Relaxed structures from a DFT study of interstitial N at the Si core of the basal 30° Shockley partial in SiC (P63mc)

They can include metastable forms and reference structures, such as a clean host or a free molecule. Learned potentials proposed many of the starting structures, and made any amorphous part.

The defect in the perfect supercell (C448NSi448, charge -1), relaxed in r2SCAN:
897
Lattice="18.6574 -20.1532 -1.5388 18.6574 20.1532 1.5388 0 0 12.3107" pbc="T T T"
Si 17.768 -17.651 -0.014
C 17.764 -15.744 -0.008
Si 15.991 -15.121 -0.007
Si 21.321 -15.125 -0.004
C 15.99 -13.228 -0.005
C 21.323 -13.231 -0.004
Si 14.215 -12.598 -0.004
Si 19.545 -12.601 -0.005
Si 24.877 -12.598 -0.002
C 14.215 -10.701 -0.002
C 19.546 -10.704 -0.004
C 24.877 -10.703 -0.002
Si 10.662 -10.078 -0.001
Si 15.993 -10.079 -0.003
Si 21.323 -10.081 -0.003
Si 26.654 -10.079 -0.001
C 10.665 -8.19 0
C 15.993 -8.19 -0.002
C 21.323 -8.191 -0.002
C 26.653 -8.19 0
Si 7.113 -7.561 0.002
Si 12.441 -7.559 0
Si 17.77 -7.56 -0.002
Si 23.1 -7.56 -0.001
Si 28.43 -7.557 0
C 7.12 -5.668 0.002
C 12.444 -5.664 0
C 17.771 -5.664 -0.001
C 23.099 -5.665 -0.001
C 28.428 -5.663 0.001
Si 5.342 -5.045 0.007
Si 10.667 -5.04 0.001
Si 15.995 -5.04 -0.001
Si 21.323 -5.041 -0.001
Si 26.652 -5.04 0
Si 31.985 -5.033 0.002
C 5.353 -3.158 0.005
C 10.671 -3.152 0.001
C 15.996 -3.151 0
C 21.322 -3.152 -0.001
C 26.648 -3.152 -0.001
C 31.978 -3.146 0
Si 3.573 -2.529 0.018
Si 8.894 -2.521 0.003
Si 14.22 -2.52 0.001
Si 19.546 -2.52 -0.001
Si 24.873 -2.521 -0.001
Si 30.202 -2.517 -0.001
C 3.61 -0.629 -0.01
C 8.899 -0.626 0.001
C 14.22 -0.625 0.001
C 19.545 -0.625 0
C 24.869 -0.626 -0.001
C 30.187 -0.623 -0.003
Si 10.67 -0.001 0.001
Si 15.995 -0.001 0
Si 21.32 -0.001 -0.001
C 18.664 -18.283 1.523
Si 20.431 -17.66 1.529
C 20.435 -15.751 1.532
C 15.099 -15.741 1.531
Si 18.657 -15.127 1.529
C 13.325 -13.227 1.535
C 18.657 -13.232 1.533
C 23.99 -13.229 1.537
Si 16.881 -12.601 1.533
Si 22.211 -12.601 1.535
C 11.55 -10.702 1.538
C 16.881 -10.703 1.535
C 22.212 -10.704 1.536
Si 13.328 -10.079 1.537
Si 18.658 -10.081 1.535
Si 23.988 -10.081 1.537
C 8.001 -8.193 1.541
C 13.329 -8.19 1.538
C 18.658 -8.191 1.537
C 23.988 -8.191 1.537
C 29.319 -8.188 1.539
Si 9.777 -7.559 1.54
Si 15.106 -7.559 1.537
Si 20.435 -7.561 1.537
Si 25.765 -7.559 1.538
C 9.782 -5.666 1.54
C 15.107 -5.664 1.538
C 20.435 -5.665 1.537
C 25.763 -5.664 1.538
C 31.094 -5.661 1.541
Si 8.005 -5.043 1.542
Si 13.331 -5.04 1.539
Si 18.659 -5.041 1.538
Si 23.987 -5.041 1.538
Si 29.318 -5.038 1.539
C 8.012 -3.155 1.543
C 13.333 -3.151 1.54
C 18.659 -3.152 1.538
C 23.985 -3.152 1.538
C 29.313 -3.15 1.538
Si 6.235 -2.524 1.546
Si 11.557 -2.52 1.541
Si 16.883 -2.52 1.539
Si 22.21 -2.521 1.538
Si 27.538 -2.52 1.538
Si 32.871 -2.51 1.54
C 6.246 -0.628 1.543
C 11.558 -0.625 1.54
C 16.882 -0.625 1.539
C 22.207 -0.626 1.538
C 27.53 -0.625 1.537
C 32.845 -0.62 1.537
Si 8.012 -0.003 1.541
Si 13.332 -0.001 1.54
Si 18.657 -0.001 1.539
Si 23.983 -0.001 1.538
Si 29.308 -0.001 1.537
Si 34.637 -0.009 1.539
C 2.681 1.89 1.525
C 8.006 1.888 1.539
C 13.331 1.888 1.54
C 18.657 1.888 1.539
C 23.983 1.887 1.537
C 29.31 1.888 1.535
C 34.642 1.887 1.53
Si 4.452 2.522 1.534
Si 9.779 2.519 1.54
Si 15.106 2.52 1.539
Si 20.433 2.519 1.538
Si 25.76 2.519 1.537
Si 31.091 2.518 1.534
C 4.449 4.416 1.536
C 9.778 4.414 1.539
C 15.106 4.415 1.54
C 20.434 4.414 1.539
C 25.761 4.413 1.537
C 31.09 4.414 1.534
Si 7.999 5.037 1.538
Si 13.329 5.039 1.54
Si 18.657 5.039 1.54
Si 23.986 5.037 1.538
Si 29.316 5.037 1.535
C 7.998 6.926 1.538
C 13.328 6.927 1.54
C 18.657 6.927 1.54
C 23.987 6.925 1.539
C 29.317 6.926 1.537
Si 11.551 7.559 1.539
Si 16.881 7.56 1.541
Si 22.211 7.557 1.54
Si 27.541 7.556 1.538
C 22.212 9.45 1.541
C 11.551 9.453 1.539
C 16.881 9.453 1.542
C 27.542 9.45 1.539
Si 13.328 10.079 1.54
Si 18.658 10.079 1.543
Si 23.99 10.072 1.539
C 13.328 11.967 1.541
C 18.659 11.965 1.545
C 23.995 11.956 1.538
Si 15.105 12.603 1.543
Si 20.436 12.597 1.544
C 15.103 14.496 1.545
C 20.442 14.486 1.549
Si 16.888 17.678 1.545
Si 2.822 0.004 1.576
Si 18.667 15.14 1.558
C 18.684 17.037 1.583
C 1.292 -0.822 1.894
N 18.653 19.678 2.88
Si 17.771 -17.653 3.06
C 17.766 -15.748 3.067
Si 15.991 -15.122 3.069
Si 21.32 -15.126 3.07
C 15.991 -13.229 3.072
C 21.323 -13.232 3.073
Si 14.215 -12.598 3.073
Si 19.546 -12.601 3.071
Si 24.877 -12.599 3.076
C 14.216 -10.702 3.075
C 19.546 -10.704 3.073
C 24.877 -10.703 3.076
Si 10.662 -10.079 3.077
Si 15.993 -10.08 3.074
Si 21.323 -10.081 3.074
Si 26.654 -10.079 3.077
C 10.665 -8.19 3.078
C 15.994 -8.19 3.076
C 21.323 -8.191 3.076
C 26.653 -8.19 3.077
Si 7.113 -7.562 3.081
Si 12.441 -7.559 3.077
Si 17.77 -7.56 3.075
Si 23.1 -7.56 3.076
Si 28.43 -7.558 3.078
C 7.122 -5.671 3.083
C 12.444 -5.664 3.078
C 17.771 -5.664 3.076
C 23.099 -5.665 3.076
C 28.428 -5.664 3.078
Si 5.346 -5.047 3.083
Si 10.668 -5.041 3.08
Si 15.995 -5.04 3.077
Si 21.323 -5.041 3.076
Si 26.652 -5.04 3.077
Si 31.985 -5.035 3.08
C 5.362 -3.163 3.09
C 10.672 -3.152 3.08
C 15.996 -3.151 3.078
C 21.322 -3.152 3.076
C 26.648 -3.152 3.076
C 31.979 -3.149 3.079
Si 3.585 -2.531 3.089
Si 8.895 -2.521 3.083
Si 14.22 -2.52 3.079
Si 19.546 -2.52 3.077
Si 24.873 -2.521 3.076
Si 30.204 -2.518 3.077
C 3.655 -0.638 3.126
C 8.899 -0.626 3.083
C 14.22 -0.625 3.079
C 19.544 -0.625 3.077
C 24.869 -0.626 3.076
C 30.191 -0.624 3.077
C 35.47 -0.632 3.134
Si 5.384 -0.006 3.105
Si 10.671 -0.001 3.08
Si 15.995 -0.001 3.078
Si 21.32 -0.001 3.077
Si 26.645 -0.001 3.076
Si 31.971 -0.003 3.077
C 5.346 1.887 3.078
C 10.669 1.888 3.079
C 15.994 1.888 3.078
C 21.32 1.887 3.077
C 26.646 1.888 3.075
C 31.975 1.889 3.073
Si 7.115 2.519 3.079
Si 12.443 2.52 3.079
Si 17.77 2.52 3.078
Si 23.096 2.519 3.076
Si 28.425 2.519 3.074
Si 33.759 2.513 3.071
C 7.113 4.415 3.077
C 12.442 4.414 3.078
C 17.77 4.414 3.078
C 23.097 4.413 3.077
C 28.425 4.414 3.074
Si 5.332 5.034 3.076
Si 10.664 5.038 3.078
Si 15.993 5.039 3.079
Si 21.322 5.038 3.078
Si 26.651 5.037 3.075
Si 31.982 5.035 3.072
C 10.663 6.927 3.078
C 15.993 6.927 3.079
C 21.322 6.926 3.079
C 26.652 6.925 3.077
Si 8.886 7.557 3.077
Si 14.216 7.56 3.079
Si 19.546 7.559 3.08
Si 24.876 7.556 3.078
Si 30.207 7.556 3.075
C 24.878 9.449 3.08
C 8.886 9.452 3.077
C 14.216 9.454 3.079
C 19.547 9.452 3.081
Si 10.662 10.077 3.078
Si 15.993 10.08 3.08
Si 21.324 10.076 3.081
Si 26.654 10.074 3.079
C 15.993 11.967 3.081
C 21.328 11.96 3.083
Si 12.439 12.599 3.079
Si 17.771 12.603 3.083
Si 23.113 12.58 3.082
C 17.771 14.494 3.087
C 23.131 14.458 3.084
Si 15.997 15.131 3.081
Si 21.358 15.076 3.088
C 21.403 16.921 3.095
C 15.993 17.02 3.079
Si 19.644 17.573 3.164
C 18.649 -18.265 4.614
Si 20.429 -17.645 4.608
C 15.096 -15.735 4.608
C 20.432 -15.745 4.61
Si 18.654 -15.122 4.605
C 13.324 -13.225 4.612
C 18.657 -13.229 4.609
C 23.989 -13.23 4.614
Si 16.88 -12.598 4.61
Si 22.21 -12.601 4.612
C 11.55 -10.701 4.616
C 16.881 -10.701 4.613
C 22.212 -10.704 4.613
Si 13.327 -10.078 4.614
Si 18.658 -10.079 4.612
Si 23.988 -10.081 4.614
C 8.001 -8.192 4.62
C 13.329 -8.189 4.615
C 18.658 -8.19 4.614
C 23.988 -8.191 4.615
C 29.319 -8.189 4.617
Si 9.777 -7.559 4.618
Si 15.106 -7.559 4.615
Si 20.435 -7.56 4.614
Si 25.765 -7.559 4.616
C 9.782 -5.665 4.619
C 15.108 -5.664 4.616
C 20.435 -5.665 4.615
C 25.763 -5.665 4.615
C 31.094 -5.663 4.618
Si 8.005 -5.041 4.621
Si 13.331 -5.04 4.617
Si 18.659 -5.041 4.615
Si 23.987 -5.041 4.615
Si 29.318 -5.039 4.617
C 8.013 -3.154 4.624
C 13.333 -3.151 4.618
C 18.659 -3.152 4.616
C 23.984 -3.152 4.615
C 29.312 -3.151 4.616
Si 6.237 -2.523 4.626
Si 11.557 -2.52 4.619
Si 16.883 -2.52 4.616
Si 22.209 -2.521 4.615
Si 27.537 -2.52 4.615
Si 32.869 -2.518 4.621
C 6.26 -0.628 4.641
C 11.559 -0.625 4.62
C 16.883 -0.625 4.617
C 22.206 -0.626 4.615
C 27.529 -0.625 4.614
C 32.838 -0.624 4.627
Si 2.652 -0.02 4.614
Si 8.019 -0.002 4.629
Si 13.332 -0.001 4.618
Si 18.658 -0.001 4.616
Si 23.982 -0.001 4.614
Si 29.306 -0.001 4.614
Si 34.618 -0.007 4.635
C 2.667 1.877 4.611
C 8.006 1.888 4.619
C 13.332 1.888 4.618
C 18.657 1.888 4.617
C 23.983 1.887 4.615
C 29.309 1.889 4.612
C 34.639 1.888 4.614
Si 4.441 2.509 4.613
Si 9.779 2.519 4.618
Si 15.107 2.52 4.617
Si 20.433 2.519 4.616
Si 25.759 2.519 4.613
Si 31.089 2.519 4.61
C 4.443 4.408 4.613
C 9.777 4.414 4.617
C 15.106 4.414 4.617
C 20.434 4.414 4.617
C 25.761 4.413 4.614
C 31.089 4.415 4.611
Si 7.998 5.036 4.617
Si 13.329 5.039 4.617
Si 18.658 5.039 4.617
Si 23.986 5.037 4.616
Si 29.315 5.037 4.612
C 7.998 6.926 4.616
C 13.328 6.927 4.617
C 18.658 6.926 4.618
C 23.987 6.925 4.617
C 29.316 6.926 4.614
Si 11.551 7.558 4.617
Si 16.881 7.559 4.618
Si 22.21 7.557 4.618
Si 27.541 7.557 4.616
C 22.212 9.45 4.62
C 11.551 9.453 4.617
C 16.881 9.452 4.619
C 27.542 9.451 4.617
Si 13.328 10.079 4.618
Si 18.658 10.078 4.62
Si 23.99 10.072 4.621
C 13.328 11.966 4.618
C 18.658 11.963 4.622
C 23.995 11.955 4.624
Si 15.106 12.602 4.619
Si 20.437 12.593 4.624
C 15.105 14.495 4.619
C 20.439 14.479 4.625
Si 18.655 15.11 4.635
C 18.649 16.978 4.648
Si 16.88 17.648 4.625
Si 18.639 20.11 4.591
C 0.863 -0.624 4.681
Si 17.758 -17.63 6.139
C 17.761 -15.733 6.144
Si 15.985 -15.111 6.145
Si 21.319 -15.122 6.15
C 15.989 -13.222 6.149
Si 19.546 -12.597 6.147
C 31.97 1.892 6.15
Si 28.421 2.52 6.149
Si 33.752 2.522 6.145
Si 31.979 5.039 6.148
C 21.322 -13.23 6.15
Si 14.213 -12.594 6.151
Si 24.876 -12.599 6.153
C 14.215 -10.699 6.153
C 19.547 -10.701 6.15
C 24.877 -10.703 6.153
Si 10.662 -10.077 6.155
Si 15.993 -10.078 6.152
Si 21.323 -10.08 6.152
Si 26.653 -10.079 6.154
C 10.665 -8.189 6.156
C 15.994 -8.189 6.153
C 21.323 -8.19 6.153
C 26.653 -8.19 6.155
Si 7.11 -7.558 6.158
Si 12.441 -7.558 6.155
Si 17.771 -7.559 6.153
Si 23.1 -7.56 6.154
Si 28.43 -7.558 6.155
C 7.113 -5.664 6.159
C 12.444 -5.664 6.156
C 17.771 -5.664 6.154
C 23.099 -5.665 6.154
C 28.427 -5.664 6.155
Si 5.333 -5.038 6.16
Si 10.668 -5.04 6.158
Si 15.995 -5.04 6.155
Si 21.323 -5.041 6.154
Si 26.652 -5.041 6.154
Si 31.982 -5.038 6.158
C 5.338 -3.151 6.162
C 10.672 -3.152 6.159
C 15.996 -3.151 6.155
C 21.322 -3.152 6.154
C 26.647 -3.152 6.153
C 31.974 -3.152 6.157
Si 3.555 -2.517 6.163
Si 8.895 -2.52 6.161
Si 14.22 -2.52 6.156
Si 19.546 -2.52 6.155
Si 24.872 -2.521 6.154
Si 30.2 -2.519 6.155
C 3.557 -0.625 6.166
C 8.903 -0.626 6.166
C 14.221 -0.625 6.156
C 19.545 -0.625 6.155
C 24.866 -0.626 6.153
C 30.184 -0.624 6.155
C 35.52 -0.624 6.168
Si 5.334 -0.006 6.161
Si 10.673 -0.001 6.161
Si 15.995 -0.001 6.156
Si 21.32 -0.001 6.154
Si 26.641 -0.001 6.151
Si 31.961 0 6.154
Si 37.303 -0.005 6.179
C 5.334 1.885 6.155
C 10.669 1.888 6.157
C 15.995 1.888 6.156
C 21.32 1.887 6.155
C 26.644 1.888 6.152
Si 7.109 2.516 6.155
Si 12.443 2.52 6.157
Si 17.77 2.52 6.156
Si 23.096 2.519 6.154
C 7.11 4.412 6.155
C 12.442 4.414 6.156
C 17.77 4.414 6.156
C 23.097 4.413 6.155
C 28.424 4.415 6.151
Si 5.329 5.032 6.152
Si 10.664 5.038 6.156
Si 15.994 5.039 6.156
Si 21.322 5.038 6.156
Si 26.649 5.037 6.153
C 10.663 6.926 6.156
C 15.993 6.927 6.157
C 21.322 6.926 6.157
C 26.651 6.926 6.154
Si 8.885 7.556 6.155
Si 14.216 7.559 6.157
Si 19.546 7.559 6.157
Si 24.875 7.556 6.157
Si 30.205 7.558 6.153
C 24.878 9.449 6.159
C 8.885 9.451 6.155
C 14.215 9.452 6.157
C 19.546 9.452 6.159
Si 10.662 10.076 6.156
Si 15.992 10.078 6.158
Si 21.324 10.076 6.16
Si 26.654 10.074 6.157
C 15.991 11.964 6.159
C 21.326 11.961 6.162
Si 12.439 12.597 6.157
Si 17.769 12.595 6.164
Si 23.102 12.595 6.16
C 17.766 14.481 6.171
C 23.105 14.488 6.16
Si 15.992 15.117 6.164
Si 21.324 15.118 6.16
C 15.986 16.997 6.165
C 21.328 17.005 6.163
Si 19.54 17.648 6.173
C 18.643 -18.254 7.677
Si 20.427 -17.637 7.688
C 15.089 -15.726 7.68
C 20.429 -15.738 7.689
Si 18.651 -15.106 7.679
C 13.321 -13.221 7.69
C 18.657 -13.219 7.685
C 23.988 -13.229 7.692
Si 16.878 -12.593 7.688
Si 22.21 -12.6 7.69
C 11.549 -10.7 7.693
C 16.88 -10.698 7.691
C 22.211 -10.703 7.691
Si 13.326 -10.076 7.692
Si 18.658 -10.079 7.69
Si 23.988 -10.08 7.692
C 7.999 -8.189 7.696
C 13.329 -8.188 7.693
C 18.659 -8.189 7.692
C 23.988 -8.191 7.693
C 29.318 -8.19 7.695
Si 9.775 -7.558 7.695
Si 15.106 -7.558 7.693
Si 20.435 -7.56 7.692
Si 25.765 -7.559 7.693
C 9.778 -5.663 7.696
C 15.108 -5.663 7.694
C 20.435 -5.664 7.693
C 25.763 -5.665 7.693
C 31.091 -5.665 7.696
Si 8 -5.039 7.697
Si 13.332 -5.04 7.694
Si 18.659 -5.041 7.693
Si 23.987 -5.041 7.693
Si 29.316 -5.04 7.694
C 8.003 -3.151 7.698
C 13.334 -3.151 7.695
C 18.659 -3.152 7.694
C 23.985 -3.152 7.693
C 29.309 -3.153 7.692
Si 6.223 -2.519 7.7
Si 11.558 -2.52 7.697
Si 16.883 -2.52 7.694
Si 22.209 -2.521 7.693
Si 27.534 -2.52 7.692
Si 32.865 -2.518 7.695
C 0.882 -0.622 7.718
C 6.226 -0.625 7.702
C 11.562 -0.625 7.697
C 16.883 -0.625 7.695
C 22.206 -0.626 7.693
C 27.521 -0.626 7.689
C 32.849 -0.622 7.689
Si 2.662 -0.005 7.703
Si 8.002 -0.003 7.698
Si 13.334 -0.001 7.696
Si 18.658 -0.001 7.694
Si 23.982 -0.002 7.693
Si 29.293 0 7.686
Si 34.631 0.003 7.686
C 2.663 1.887 7.692
C 8.001 1.887 7.695
C 13.332 1.888 7.695
C 18.658 1.888 7.694
C 23.983 1.887 7.693
C 29.303 1.89 7.687
C 34.634 1.896 7.684
Si 4.44 2.513 7.693
Si 9.776 2.518 7.695
Si 15.107 2.52 7.695
Si 20.434 2.519 7.694
Si 25.759 2.519 7.692
Si 31.08 2.524 7.684
C 4.442 4.411 7.692
C 9.776 4.413 7.694
C 15.106 4.414 7.695
C 20.434 4.414 7.695
C 25.761 4.413 7.692
C 31.085 4.419 7.686
Si 7.997 5.035 7.694
Si 13.329 5.039 7.695
Si 18.658 5.039 7.695
Si 23.986 5.037 7.694
Si 29.312 5.039 7.689
C 7.997 6.925 7.693
C 13.328 6.927 7.695
C 18.658 6.927 7.696
C 23.986 6.925 7.695
C 29.315 6.928 7.691
Si 11.551 7.558 7.695
Si 16.881 7.56 7.696
Si 22.21 7.558 7.696
Si 27.54 7.557 7.693
C 11.55 9.452 7.695
C 16.881 9.453 7.697
C 22.212 9.451 7.698
C 27.542 9.452 7.695
Si 13.327 10.077 7.696
Si 18.659 10.078 7.699
Si 23.989 10.076 7.697
C 13.326 11.964 7.696
C 18.659 11.963 7.702
C 23.991 11.964 7.699
Si 15.104 12.598 7.699
Si 20.436 12.599 7.7
C 15.1 14.488 7.701
C 20.436 14.491 7.702
Si 18.656 15.118 7.706
C 18.654 17 7.715
Si 16.875 17.635 7.701
Si 17.738 -17.589 9.19
C 17.752 -15.707 9.209
Si 15.978 -15.104 9.221
Si 21.319 -15.121 9.23
C 15.985 -13.217 9.227
C 21.322 -13.229 9.229
Si 14.21 -12.592 9.229
Si 19.545 -12.598 9.228
Si 24.877 -12.598 9.23
C 14.213 -10.698 9.231
C 19.546 -10.701 9.229
C 24.877 -10.703 9.231
Si 10.662 -10.077 9.232
Si 15.992 -10.078 9.23
Si 21.323 -10.08 9.23
Si 26.654 -10.079 9.232
C 10.664 -8.189 9.233
C 15.994 -8.189 9.231
C 21.323 -8.191 9.231
C 26.653 -8.19 9.232
Si 7.11 -7.557 9.236
Si 12.441 -7.558 9.232
Si 17.771 -7.559 9.231
Si 23.1 -7.56 9.232
Si 28.43 -7.558 9.233
C 7.112 -5.663 9.236
C 12.444 -5.663 9.233
C 17.771 -5.664 9.232
C 23.099 -5.665 9.232
C 28.427 -5.664 9.234
Si 5.333 -5.037 9.239
Si 10.667 -5.04 9.234
Si 15.995 -5.04 9.232
Si 21.323 -5.041 9.232
Si 26.652 -5.04 9.233
Si 31.982 -5.038 9.235
C 10.671 -3.151 9.234
C 15.996 -3.151 9.233
C 21.322 -3.152 9.232
C 26.647 -3.152 9.232
C 31.973 -3.152 9.231
C 5.336 -3.149 9.24
Si 3.554 -2.515 9.245
Si 8.893 -2.52 9.235
Si 14.22 -2.52 9.234
Si 19.546 -2.52 9.232
Si 24.872 -2.521 9.232
Si 30.197 -2.519 9.23
C 3.551 -0.622 9.247
C 8.899 -0.626 9.233
C 14.222 -0.625 9.234
C 19.545 -0.625 9.233
C 24.867 -0.626 9.232
C 30.17 -0.625 9.219
C 35.512 -0.615 9.22
Si 5.332 -0.004 9.24
Si 10.671 -0.001 9.233
Si 15.996 -0.001 9.234
Si 21.32 -0.001 9.232
Si 26.642 -0.001 9.231
Si 31.937 0.003 9.21
Si 37.299 0.007 9.228
C 5.334 1.886 9.233
C 10.668 1.888 9.233
C 15.995 1.888 9.234
C 21.32 1.887 9.233
C 26.645 1.888 9.23
C 31.961 1.894 9.219
Si 7.109 2.516 9.233
Si 12.443 2.519 9.233
Si 17.77 2.52 9.233
Si 23.097 2.519 9.232
Si 28.422 2.52 9.229
Si 33.737 2.534 9.212
C 7.109 4.412 9.232
C 12.442 4.414 9.234
C 17.77 4.414 9.234
C 23.097 4.413 9.232
C 28.424 4.415 9.229
Si 5.329 5.033 9.231
Si 10.664 5.037 9.233
Si 15.994 5.039 9.234
Si 21.322 5.038 9.233
Si 26.65 5.038 9.231
Si 31.974 5.043 9.225
C 10.663 6.926 9.233
C 15.993 6.927 9.235
C 21.322 6.926 9.235
C 26.651 6.926 9.232
Si 8.885 7.556 9.232
Si 14.216 7.559 9.234
Si 19.546 7.56 9.236
Si 24.875 7.557 9.234
Si 30.204 7.559 9.23
C 8.885 9.451 9.232
C 14.216 9.453 9.235
C 19.547 9.453 9.238
C 24.877 9.452 9.235
Si 10.662 10.076 9.233
Si 15.993 10.079 9.236
Si 21.323 10.079 9.237
Si 26.654 10.076 9.234
C 15.993 11.965 9.238
C 21.324 11.966 9.239
Si 12.438 12.596 9.235
Si 17.77 12.601 9.241
Si 23.101 12.598 9.237
C 17.768 14.492 9.246
C 23.102 14.492 9.239
Si 15.99 15.118 9.24
Si 21.323 15.12 9.241
C 15.984 17.003 9.24
C 21.324 17.006 9.244
Si 19.541 17.638 9.251
C 18.622 -18.201 10.705
C 32.793 -0.621 10.734
Si 34.542 0.019 10.705
C 34.617 1.911 10.74
Si 20.424 -17.646 10.758
C 15.098 -15.736 10.763
C 20.43 -15.743 10.767
Si 18.65 -15.121 10.763
C 13.323 -13.225 10.768
C 18.655 -13.227 10.766
C 23.99 -13.228 10.769
Si 16.879 -12.597 10.767
Si 22.21 -12.6 10.768
C 11.55 -10.701 10.771
C 16.88 -10.701 10.769
C 22.212 -10.704 10.769
Si 13.327 -10.077 10.77
Si 18.658 -10.08 10.769
Si 23.988 -10.08 10.77
C 8 -8.191 10.773
C 13.329 -8.189 10.771
C 18.658 -8.19 10.77
C 23.988 -8.191 10.77
C 29.319 -8.189 10.773
Si 9.776 -7.559 10.772
Si 15.106 -7.559 10.771
Si 20.435 -7.56 10.77
Si 25.765 -7.559 10.771
C 9.781 -5.665 10.773
C 15.107 -5.664 10.771
C 20.435 -5.665 10.771
C 25.763 -5.664 10.771
C 31.093 -5.662 10.774
Si 8.003 -5.04 10.774
Si 13.331 -5.04 10.772
Si 18.659 -5.041 10.771
Si 23.987 -5.041 10.771
Si 29.317 -5.038 10.772
C 8.009 -3.153 10.774
C 13.333 -3.151 10.772
C 18.659 -3.152 10.771
C 23.985 -3.152 10.771
C 29.311 -3.15 10.771
Si 6.231 -2.522 10.776
Si 11.556 -2.52 10.773
Si 16.883 -2.52 10.772
Si 22.209 -2.521 10.771
Si 27.536 -2.52 10.771
Si 32.864 -2.515 10.768
C 0.867 -0.605 10.783
C 6.246 -0.627 10.766
C 11.559 -0.625 10.773
C 16.883 -0.625 10.772
C 22.207 -0.626 10.771
C 27.528 -0.625 10.77
Si 2.661 0 10.796
Si 8.012 -0.002 10.77
Si 13.332 -0.001 10.773
Si 18.658 -0.001 10.772
Si 23.983 -0.002 10.771
Si 29.304 -0.001 10.767
C 2.665 1.888 10.766
C 8.005 1.888 10.771
C 13.332 1.888 10.772
C 18.658 1.888 10.772
C 23.983 1.887 10.771
C 29.308 1.889 10.767
Si 4.443 2.514 10.772
Si 9.778 2.519 10.772
Si 15.106 2.52 10.772
Si 20.433 2.519 10.772
Si 25.76 2.519 10.77
Si 31.086 2.521 10.764
C 4.442 4.412 10.77
C 9.777 4.414 10.772
C 15.106 4.415 10.773
C 20.434 4.414 10.772
C 25.761 4.413 10.77
C 31.089 4.417 10.766
Si 7.998 5.036 10.771
Si 13.329 5.039 10.773
Si 18.658 5.039 10.773
Si 23.986 5.037 10.771
Si 29.314 5.038 10.768
C 7.998 6.926 10.77
C 13.328 6.927 10.773
C 18.657 6.927 10.774
C 23.986 6.925 10.772
C 29.316 6.927 10.769
Si 11.551 7.558 10.772
Si 16.881 7.56 10.774
Si 22.211 7.558 10.773
Si 27.54 7.557 10.771
C 11.551 9.452 10.772
C 16.882 9.454 10.775
C 22.212 9.452 10.775
C 27.542 9.451 10.772
Si 13.328 10.078 10.774
Si 18.658 10.081 10.777
Si 23.989 10.077 10.774
C 13.327 11.965 10.774
C 18.659 11.968 10.78
C 23.991 11.964 10.775
Si 15.105 12.6 10.777
Si 20.436 12.602 10.779
C 15.102 14.491 10.778
C 20.436 14.495 10.782
Si 18.657 15.126 10.786
C 18.655 17.013 10.794
Si 16.872 17.64 10.78
Si 37.084 0.097 12.127
C 35.354 -0.596 12.201
Si 5.365 -0.005 12.303
Si 26.645 -0.001 12.309
Si 31.964 -0.001 12.305
C 5.345 1.888 12.307
C 10.668 1.888 12.311
C 15.994 1.888 12.311
C 21.32 1.887 12.31
C 26.646 1.888 12.309
C 31.972 1.89 12.303
Si 7.116 2.518 12.31
Si 12.443 2.519 12.311
Si 17.77 2.52 12.311
Si 23.097 2.519 12.31
Si 28.425 2.519 12.307
Si 33.754 2.518 12.3
C 7.113 4.414 12.309
C 12.442 4.414 12.311
C 17.77 4.414 12.311
C 23.097 4.413 12.31
C 28.426 4.414 12.307
Si 5.333 5.035 12.308
Si 10.664 5.038 12.311
Si 15.993 5.039 12.312
Si 21.322 5.038 12.311
Si 26.651 5.037 12.309
Si 31.98 5.037 12.305
C 10.663 6.927 12.311
C 15.993 6.927 12.312
C 21.322 6.926 12.312
C 26.652 6.925 12.31
Si 8.885 7.557 12.31
Si 14.217 7.56 12.312
Si 19.546 7.559 12.313
Si 24.876 7.556 12.31
Si 30.205 7.557 12.309
C 24.878 9.449 12.311
C 8.885 9.452 12.31
C 14.217 9.454 12.312
C 19.547 9.453 12.314
Si 10.662 10.077 12.311
Si 15.994 10.081 12.314
Si 21.324 10.078 12.314
Si 26.654 10.075 12.311
C 15.994 11.969 12.316
C 21.325 11.964 12.315
Si 12.439 12.598 12.313
Si 17.772 12.607 12.32
Si 23.102 12.597 12.316
C 17.773 14.502 12.327
C 23.104 14.491 12.318
Si 15.993 15.126 12.318
Si 21.324 15.122 12.323
C 15.989 17.007 12.318
C 21.327 17.013 12.325
Si 19.543 17.651 12.344
